formula	symmetry	case	method	remark	result
hydroxylated m-HfO₂(1̄11) with 2.3 terminal and 2.3 bridging OH plus 2.3 H₂O per nm²	-	etch step HF(g) → F (on 1 Hf) + H (on 1 O) (HF splitting its H-F bond, starting over Hf and O), in-plane supercell area: 1.31 nm2	r2SCAN+rVV10	not checked against measurements; no saddle was found; the barrier from the intact adsorbed state is unknown	activation barrier relative to the initial state 0.00 eV
wurtzite Zn₀.₆₇Mg₀.₃₃O doped with Ce (2.08% of cation sites), charge-compensated by cation vacancies (2.08% of cation sites)	-	zero stress, one Zn₃₀Mg₁₆CeO₄₈ special quasirandom structure (SQS), single-domain	r2SCAN+rVV10	not checked against measurements	elastic stiffness coefficient c11 (Voigt notation) 186 GPa; elastic stiffness coefficient c12 (Voigt notation) 110 GPa; elastic stiffness coefficient c13 (Voigt notation) 97 GPa; elastic stiffness coefficient c33 (Voigt notation) 185 GPa; elastic stiffness coefficient c44 (Voigt notation) 38 GPa
β-Si₃N₄(0001) termination carrying 6.0 NH₂ + 6.0 NH per nm²	-	Cl atom (in CH3AlCl; bonded to Al; accepting 3 H bonds from N) of the adsorbed product of the step N-H* + AlMe2Cl → N-AlMeCl* + CH4, areal coverage of 0.67 per square nanometer	PBEsol ΔSCF on r2SCAN+rVV10 geometries	not checked against measurements; the product may have lower forms	core-level Cl 2p3/2 binding-energy shift (relative to Cl bonded to Al in gaseous AlMe2Cl) -2.68 eV
C₂H₆ on the (111) surface of copper	-	-	detailed balance with unit sticking on r2SCAN+rVV10//rev-vdW-DF2	the same calculation in rev-vdW-DF2 missed its lab check on binding energies	log10 of the desorption rate constant in s⁻¹ at 200 °C 11.0; log10 of the desorption rate constant in s⁻¹ at 300 °C 11.3; log10 of the desorption rate constant in s⁻¹ at 400 °C 11.6
bare α-Al2O3(0001)	-	N atom (in H8NSi3; bonded to 3 Si, and to Al of the surface) of reacted trisilylamine (split into H8NSi3 (on Al and O) and H (on Al)), coverage 0.73 per nm²	r2SCAN+rVV10	other products may be lower	smallest bond length d(N–Si) 1.77 angstrom; max. N-Si bond distance 2.04 angstrom; nitrogen–aluminum bond distance to the surface 1.91 angstrom; height relative to the topmost heavy atom of the surface before adsorption 2.1 angstrom
ZnInGaO₄	R3m, #160	arsenic-for-indium substitution (As_{In}), ordered structure, +2 charge state	r2SCAN meta-GGA	-	nearest-neighbor As–O distance (3 O atoms) 1.89 angstrom; As–O stretching force constant for the 3 nearest O neighbors 4.3 eV/Å²; distance from As to each of its 4th through 6th closest O neighbors 1.90 angstrom; k_stretch(As–O) for the 4th–6th nearest O 3.5 eV/Å²
clean Ru(0001) surface	-	Si atom (in C8H20N2Si; bonded to 2 N, and to 2 Ru of the surface) of reacted SiH2(NEt2)2 (split into C8H20N2Si (on Ru) and 2 × H (on Ru)), areal coverage of 0.63 per square nanometer	r2SCAN+rVV10	other products may be lower	smallest bond length d(Si–N) 1.73 angstrom; max. Si-N bond distance 1.82 angstrom; shortest Si(adsorbate)–Ru(surface) bond length 2.36 angstrom; longest Si–Ru bond length to the surface 2.37 angstrom; height relative to the topmost heavy atom of the surface before adsorption 1.9 angstrom
a free-standing (100) film of 6 cation layers cut from non-polar orthorhombic (Pbcn) ZrO2	-	indexed on a 5.0 × 5.6 × 5.2 Å cell, bare	r2SCAN+rVV10	not checked against measurements; the Pbcn crystal isn't quite a minimum; it may have no barrier to the lower form; only metastable	specific surface energy (mean of both faces) 2.27 J m⁻²; excess energy over the monoclinic bulk crystal (space group P21/c) 829.5 meV per cation; energy relative to the most stable structure found for this film 181 meV per cation; unsigned vacuum potential jump ΔV_vac between opposite faces 0.03 eV
reaction TaCp(CO)4(g) + 2 SiH4(g) → TaSi2(s) + 5/3 CH3CHCH2(g) + 4 CO(g) + 3/2 H2(g)	-	-	optB88-vdW//rev-vdW-DF2	this method missed its lab check, putting depositions too far uphill	reaction energy from total electronic energies 1.31 eV; ΔG at 200 °C with each gas at 1 bar -1.48 eV; ΔG at 300 °C with each gas at 1 bar -2.08 eV; ΔG at 400 °C with each gas at 1 bar -2.67 eV
the gas-phase ion-pair formation e⁻ + Mo(NtBu)2(NMe2)2 → Mo(NtBu)2(NMe2)⁺ + NMe2⁻ + e⁻	-	-	r2SCAN-D4//ωB97X-D3(BJ)	not checked against measurements	thermodynamic threshold energy at 0 K 8.88 eV
the reaction CCN* → C2* + N* on Ru/Si-terminated CsCl-type RuSi(110)	-	-	optB88-vdW//rev-vdW-DF2	not checked against measurements	ΔE of reaction with adsorbates at infinite separation 0.49 eV
polar Pca2₁ phase of ZrO₂ with 3.12 cat.% Be and compensating vacancies on 1.56% of O sites	-	ε_biax = +2%, (001) film, one Zr₃₁BeO₆₃ SQS, monodomain, axes: 1 long, 3 along P (P = 0 in fluorite)	r2SCAN meta-GGA	not checked against measurements	elastic stiffness coefficient c11 (Voigt notation) 186 GPa; elastic stiffness coefficient c22 (Voigt notation) 327 GPa; elastic stiffness coefficient c33 (Voigt notation) 324 GPa; elastic stiffness coefficient c23 (Voigt notation) 96 GPa; elastic stiffness coefficient c13 (Voigt notation) 51 GPa; elastic stiffness coefficient c12 (Voigt notation) 49 GPa
a-SiO₂ with an OH site density of 4.1 sites/nm²	-	reaction O-[C4H12NSi]* + HfCp2Me2 → O-Hf(C5H5)2Me* + [C4H12NSi]Me (HfCp2Me2 = bis(cyclopentadienyl)dimethylhafnium) at a full inhibitor layer of bis(dimethylamino)dimethylsilane (bound by SiMe2(NMe2)2 + H* → SiC4H12N* + C2H7N; 2.1 per nm²), 1.45 nm² supercell, gas pressure 10 Pa	transition-state theory on ωB97M-V//r2SCAN+rVV10	not checked against measurements; a higher saddle may lie on the way; from a constrained structure, not a true saddle; one patch of a glass that a learned potential made; the slab has a lower form; with estimated vibrations	common logarithm of the forward reaction rate coefficient (per second, from the adsorbed state) at 250 °C -15.3
the reaction HCOOH* → HCO* + OH* on Mo(321)	-	-	RPBE//rev-vdW-DF2	-	ETS − EIS, with the adsorbed reactant as initial state 0.52 eV; transition-state level on the energy profile, with the gas-phase reactant as zero -0.54 eV
Si substitution for Cu at the (112)[11̄0] symmetric tilt GB in CuAl₂ (θ phase)	-	areal solute density 1/0.83 nm⁻²	RPBE	not checked against measurements; the fracture surfaces are metastable	solute-induced change in the work of separation per solute atom in the Rice-Wang model, lowest-energy site on either fracture surface (negative = embrittling) -0.63 eV
thermal Rh ALD (Rh(acac)(cod) + HCOOH) on Rh(111)	-	doses: 10 Pa for 2 s then 100 Pa for 10 s, with 5 s purges, acac: acetylacetonate, cod: 1,5-cyclooctadiene	a mean-field microkinetic model on optB88-vdW//rev-vdW-DF2 (worse than guessing on published processes)	this model missed its lab check; the model has no sink for the precursor's carbon, so any that stays limits growth; no growth of Rh, with solid C favoured; that may be false, as this functional puts deposition too far uphill	net number of Rh atoms deposited per unit area per cycle at 200 °C 0.00 atoms/nm²; net number of Rh atoms deposited per unit area per cycle at 300 °C 0.00 atoms/nm²